Calculated properties

trigonal TiV3Al2C2 (No. 156), neutral aluminum on the vanadium site (site 1 of 3), 32-atom cell, chemical potentials of the pure elements by SevenNet-l3i5 (machine-learned potential) => defect formation energy 1.3 eV
zinc-blende InP (F-43m), neutral In interstitial, 32-atom cell, P-rich by r²SCAN => defect formation energy 5.0 eV
Ga3Al5As8 (P3m1), neutral Ga-on-Al antisite (site 5 of 5), 48-atom cell, from the pure elements by SevenNet-0 (machine-learned potential) => defect formation energy 0.3 eV
rhombohedral ZrTaC2 (No. 166), neutral zirconium on the tantalum site, 28-atom cell, chemical potentials of the pure elements by optB86b-vdW (remark: doubtful: it includes the strain energy of another functional's geometry) => defect formation energy -0.5 eV
Al5P4As (R3m), neutral P vacancy (site 1 of 4), 30-atom cell, from the pure elements by PBE (remark: doubtful: it includes the strain energy of another functional's geometry) => defect formation energy 4.1 eV
trigonal YAgMg (No. 157), neutral magnesium on the silver site, 27-atom cell, chemical potentials of the pure elements by PBEsol => defect formation energy 0.3 eV
hexagonal ordered W0.5Mo0.5Te2 (No. 187), neutral interstitial lithium, 24-atom cell, chemical potentials of the pure elements by vdW-DF (remark: doubtful: it includes the strain energy of another functional's geometry) => defect formation energy 0.4 eV
trigonal Al2Cu (No. 164), neutral interstitial nitrogen, 27-site supercell, μ_Cu at the Cu-rich limit by PBEsol (remark: doubtful) => defect formation energy 0.0 eV
orthorhombic ordered Sn0.5Ge0.5Se (No. 26), neutral missing germanium atom, 32-atom cell, chemical potentials of the pure elements by rVV10 => defect formation energy 1.6 eV
monoclinic ordered Cd0.5Zn0.5S (No. 6), neutral zinc on the sulfur site (site 5 of 6), 24-atom cell, chemical potentials of the pure elements by MACE-MPA-0 (machine-learned potential) => defect formation energy 3.5 eV
YAg4In (F-43m), neutral In vacancy, 24-atom cell, from the pure elements by LDA (remark: doubtful) => defect formation energy 2.3 eV
rhombohedral LaPdCu4 (No. 160), neutral missing palladium atom, 24-atom cell, chemical potentials of the pure elements by PBEsol => defect formation energy 1.6 eV
thallium(I) oxide (Tl2O), neutral missing thallium atom in a sheet, 36-site supercell, μ_O at the O-rich limit by PBEsol => defect formation energy 0.5 eV
trigonal CaAl2CGe (No. 156), neutral missing calcium atom, 30-atom cell, chemical potentials of the pure elements by PBE => defect formation energy 2.1 eV
trigonal Ga2NP (No. 156), neutral interstitial oxygen, (0001) biaxial strain ε = -4.5%, 36-atom cell, relative to the pure elements by PBE => defect formation energy -1.3 eV
trigonal Cd2SnSe3 (No. 164), neutral tin interstitial, 24-atom cell, chemical potentials of the pure elements by LDA (remark: doubtful: it includes the strain energy of another functional's geometry) => defect formation energy 1.3 eV
trigonal TiSnS3Te (No. 156), neutral tellurium interstitial, 24-atom cell, chemical potentials of the pure elements by LDA (remark: doubtful: it includes the strain energy of another functional's geometry) => defect formation energy 2.1 eV
B3 aluminum phosphide, neutral missing aluminum atom, 54-site supercell, μ_P at the P-rich limit by LDA (remark: doubtful: it includes the strain energy of another functional's geometry) => defect formation energy 4.0 eV
BC8 silicon, neutral monovacancy, 32-atom cell, chemical potentials of the pure elements by PBEsol => defect formation energy 1.7 eV [experiment: Si (Fd-3m): vacancy formation energy = 3.95 eV (single crystal, from unified metal diffusion and crystal growth defect data)]
anti-CdI2-type tantalum hemicarbide, neutral carbon interstitial, -1.5% biaxial (0001) strain, 27-atom supercell, C-rich conditions by PBEsol => defect formation energy -0.5 eV
W3MoS8 (Pmm2), neutral S-on-W antisite (site 2 of 3), 24-atom cell, from the pure elements by optB88-vdW (remark: doubtful: it includes the strain energy of another functional's geometry) => defect formation energy 6.0 eV
orthorhombic Y3Sc4InN8 (No. 47), neutral missing nitrogen atom (next to 4 Sc and 2 Y), 32-atom cell, chemical potentials of the pure elements by SevenNet-l3i5+D3(BJ) (machine-learned potential) => defect formation energy 3.7 eV
HfZr3CN3 (R3m), neutral C interstitial, 32-atom cell, from the pure elements by MACE-MPA-0 (machine-learned potential) => defect formation energy 4.2 eV
rutile NiF2 (P42/mnm), neutral Ni vacancy, 24-atom cell, F-rich by PBEsol => defect formation energy -2.4 eV